{"compound": "SnGe3O8", "space_group": "C2/m", "system": "-1% uniaxial strain along [100]", "method": "GGA-PBEsol", "hole effective mass (harmonic mean over directions) [m_e]": 1.401, "energy difference ΔE with respect to the unstrained lattice [meV/atom]": 0.584, "stress along the uniaxial loading direction (positive for tension) [GPa]": -1.544}
{"compound": "C4H5NO3", "space_group": "P212121", "system": "at 3 GPa", "method": "rVV10", "remark": "doubtful", "hole effective mass (harmonic mean over directions) [m_e]": 8.408}
{"compound": "hcp argon", "space_group": "P63/mmc", "method": "HSEsol", "remark": "doubtful", "hole effective mass (harmonic mean over directions) [m_e]": 3.695}
{"compound": "Cs4RbKP2", "space_group": "P-6m2", "method": "r²SCAN", "remark": "doubtful", "hole effective mass (harmonic mean over directions) [m_e]": 1.793}
{"compound": "ZnMgGeO4", "space_group": "Cm", "method": "AM05", "remark": "doubtful", "hole effective mass (harmonic mean over directions) [m_e]": 1.688}
{"compound": "Y2SSe2", "space_group": "C2/m", "method": "AM05", "hole effective mass (harmonic mean over directions) [m_e]": 0.544}
{"compound": "C8H18N2O4", "space_group": "C2/m", "method": "r²SCAN+D3(BJ)", "remark": "doubtful", "hole effective mass (harmonic mean over directions) [m_e]": 3.757}
{"compound": "NOIF4", "space_group": "I4cm", "system": "at 1 GPa", "method": "AK13", "remark": "doubtful", "hole effective mass (harmonic mean over directions) [m_e]": 7.648}
{"compound": "C7H6N4Te3", "space_group": "P-1", "method": "r²SCAN+D3(BJ)", "remark": "doubtful: two programs disagree under rVV10", "hole effective mass (harmonic mean over directions) [m_e]": 1.364}
{"compound": "GaCa2BaO4F", "space_group": "I4/mcm", "method": "r²SCAN", "remark": "doubtful", "hole effective mass (harmonic mean over directions) [m_e]": 2.369}
{"compound": "KBaP (potassium barium phosphide)", "space_group": "F-43m", "system": "-2.4% biaxial strain in the (110) plane", "method": "rSCAN", "remark": "doubtful", "hole effective mass (harmonic mean over directions) [m_e]": 1.282}
{"compound": "Cd2HfTiO6", "space_group": "R3", "system": "+1.5% uniaxial strain along [0001]", "method": "HSE", "remark": "doubtful", "hole effective mass (harmonic mean over directions) [m_e]": 1.703}
{"compound": "SnS2", "space_group": "R-3m", "system": "at 4 GPa", "method": "r²SCAN+D3(BJ)", "hole effective mass (harmonic mean over directions) [m_e]": 0.606}
{"compound": "C16H8N2", "space_group": "P-1", "system": "at 1 GPa", "method": "EV93", "hole effective mass (harmonic mean over directions) [m_e]": 2.982}
{"compound": "Rb5AgAs2 (rubidium silver arsenide)", "space_group": "R-3m", "method": "WC", "hole effective mass (harmonic mean over directions) [m_e]": 1.071, "Voigt–Reuss–Hill shear modulus [GPa]": 7.55, "Young's modulus (Voigt–Reuss–Hill average) [GPa]": 19.95, "C11 [GPa]": 33.97, "C12 [GPa]": 16.29}
{"compound": "NaAg2AlF6 (sodium silver aluminum fluoride)", "space_group": "Fm-3m", "system": "at 1.5 GPa", "method": "PBEsol+D3(BJ)", "hole effective mass (harmonic mean over directions) [m_e]": 3.459}
{"compound": "C15H10O2", "space_group": "P-1", "system": "at 1.5 GPa", "method": "rVV10", "hole effective mass (harmonic mean over directions) [m_e]": 1.768}
{"compound": "CsAgAu2Se2 (cesium silver gold selenide)", "space_group": "C2/m", "method": "r²SCAN", "hole effective mass (harmonic mean over directions) [m_e]": 0.490}
{"compound": "Si3Ge5O16", "space_group": "P1", "method": "GGA-PBEsol", "remark": "doubtful", "hole effective mass (harmonic mean over directions) [m_e]": 3.741}
{"compound": "SrPbO3 (strontium plumbate)", "space_group": "Imma", "method": "GGA-PBEsol", "remark": "doubtful", "hole effective mass (harmonic mean over directions) [m_e]": 0.762}
{"compound": "C2H3N (MeCN)", "space_group": "P21/c", "method": "vdW-DF2", "remark": "doubtful", "hole effective mass (harmonic mean over directions) [m_e]": 7.542}
{"compound": "SnHf2S4Se2", "space_group": "P3m1", "method": "r²SCAN+rVV10", "hole effective mass (harmonic mean over directions) [m_e]": 0.339}
{"compound": "LaPS", "space_group": "Pnma", "system": "-1.5% uniaxial strain along [100]", "method": "GGA-PBEsol", "remark": "doubtful: the gap is so narrow that the bands may be inverted", "hole effective mass (harmonic mean over directions) [m_e]": 2.232}
{"compound": "LuSb2O4Cl", "space_group": "P4/mmm", "method": "MGGAC", "hole effective mass (harmonic mean over directions) [m_e]": 0.814}
{"compound": "ScSb3Se4Te2", "space_group": "Cm", "system": "-3% uniaxial strain along [010]", "method": "mTASK", "hole effective mass (harmonic mean over directions) [m_e]": 0.620}
{"compound": "YNaTlCsCl6", "space_group": "F-43m", "method": "r²SCAN", "remark": "doubtful", "hole effective mass (harmonic mean over directions) [m_e]": 1.797}
{"compound": "Mg3Hg2S4Se", "space_group": "R3m", "system": "+3% shear strain between [11-20] and [0001]", "method": "r²SCAN", "hole effective mass (harmonic mean over directions) [m_e]": 0.361, "energy difference ΔE with respect to the unstrained lattice [meV/atom]": 1.058, "shear stress [GPa]": 0.462}
{"compound": "C12H12S4", "space_group": "P21/c", "system": "at 2 GPa", "method": "SCAN", "hole effective mass (harmonic mean over directions) [m_e]": 0.707}
{"compound": "RbK2Cu3P2 (rubidium potassium copper phosphide)", "space_group": "R-3m", "system": "+2.25% uniaxial strain along [11-20], other dimensions held", "method": "GGA-PBEsol", "hole effective mass (harmonic mean over directions) [m_e]": 0.783, "energy difference ΔE with respect to the unstrained lattice [meV/atom]": 1.690, "stress along the uniaxial loading direction (positive for tension) [GPa]": 1.018}
{"compound": "SiC (silicon carbide)", "space_group": "P3m1", "system": "+2% uniaxial strain along [1-100]", "method": "mBJ", "hole effective mass (harmonic mean over directions) [m_e]": 0.637, "optical transition energy (median) [eV]": 8.324, "experimental value": "unstrained SiC (α, hexagonal, P63mc): hole mass = 1 m_e"}
{"compound": "rutile SnO2", "space_group": "P42/mnm", "system": "-2.25% biaxial strain in the (100) plane, other dimensions held", "method": "GLLB-SC", "hole effective mass (harmonic mean over directions) [m_e]": 1.685}
{"compound": "MgBe2Zn2S5 (magnesium beryllium zinc sulfide)", "space_group": "R3m", "system": "-3% biaxial strain in the (10-10) plane, other dimensions held", "method": "GAM", "hole effective mass (harmonic mean over directions) [m_e]": 0.635, "energy difference ΔE with respect to the unstrained lattice [meV/atom]": 20.05, "average in-plane stress (σ_xx + σ_yy)/2 (tensile > 0) [GPa]": -5.928}